ωB97M-V//r2SCAN+rVV10 gives the reaction AlBr* + F* + HBr(g) → AlBr2* + HF(g) at a top Al atom (originally bonded to 3 F and 3 O) on fluorinated α-Al2O3 (0001) surface with an F coverage of 10.2 nm⁻² (after surface restructuring, in a cell of 1.37 nm²) (remark: not checked against measurements; the starting site has a lower form; the surface has many rebuilt forms, and lower ones may exist) a ΔE_uptake of the ligand of 0.30 eV.
RPBE//r2SCAN+rVV10 predicts that the reaction Hf* + F* + Ga(NMe2)3(g) → Hf(NMe2)* + GaF(NMe2)2(g) at a top Hf atom (originally bonded to 5 F and 1 O) on amorphous HfO2 with 6.7 F per nm² (1.19 nm² cell) (remark: not checked against measurements; one patch of a glass that a learned potential made; the surface is metastable, as it has a lower form) has a ΔE_uptake of the ligand of 0.44 eV.